* P<sub>4</sub>O<sub>7</sub>S (#2): r²SCAN+rVV10 K<sub>0</sub> 12 GPa
* Ba3BiP (Pnma): r²SCAN+rVV10 bandgap pressure coefficient α<sub>P</sub> 14.2 meV/GPa, theoretical band-gap deformation potential dE_g/d ln V -0.40 eV, theoretical volume deformation potential of the minimum direct band gap -0.40 eV, bulk modulus 28.3 GPa
* NpCu<sub>2</sub>K<sub>2</sub>Te<sub>4</sub> (#12): r²SCAN+rVV10 formation energy -0.91 eV atom⁻¹
* Ba2MnTaO6 (Pnma): r²SCAN+U bandgap pressure coefficient α<sub>P</sub> -24.1 meV/GPa, theoretical band-gap deformation potential dE_g/d ln V 3.38 eV, d(log moment)/d(log volume) 0.25, bulk modulus 141 GPa